compound	space group	method	result
Ca2BiTaO6	P4/mmm	PBE	theoretical density 6.168 g/cm³; mean nearest-neighbour (NN) spacing 2.231 Å; lattice parameter along the a axis 4.242 Å; length of lattice vector c 8.469 Å; average Ca-site bond length (12 nearest neighbors) 3.001 Å
ordered Sn0.5Ge0.5	I-4m2	r2SCAN	lattice parameter along the a axis 4.327 Å; length of lattice vector c 18.49 Å; theoretical density 5.506 g/cm³; mean nearest-neighbour (NN) spacing 2.620 Å; shortest Ge–neighbor distance in the first coordination shell 2.545 Å; longest Ge bond length in the first coordination shell 2.653 Å